Computed values

| Crystal | Symmetry | Method | Remark | Formation energy [eV per atom] |
|---|---|---|---|---|
| HfRuBr6 | P-31m, trigonal | rVV10 | - | -1.22 |
| YIn5Bi2O14 | C2/m, monoclinic | SevenNet-0 (machine-learned potential) | - | -1.54 |
| KBaI3 | Cmcm | r2SCAN | - | -2.05 |
| ZnHg3SeTe3 | R3m, rhombohedral | r2SCAN | - | -0.30 |
| Cu3Si2 | R-3m | vdW-DF2 | - | 0.32 |
| Sc2AsN | P4/mmm | r2SCAN | - | -1.35 |
| YIr2Zn | R3m, rhombohedral | PET-OMat-S (machine-learned potential) | - | -0.46 |
| PbSnSeS | Pmm2, orthorhombic | r2SCAN | - | -0.54 |
| Ti3Si | Cmcm, orthorhombic | HSE06 | - | -0.49 |
| Ti4AlSiN2 | P-6m2, hexagonal | r2SCAN+rVV10 | doubtful: it includes the strain energy of another functional's geometry | -1.36 |
| InB4N3P2 | Imm2, orthorhombic | optB88-vdW | - | -0.01 |
| Ga2AlP2Sb | I-4m2, tetragonal | PBEsol+D3(BJ) | - | -0.26 |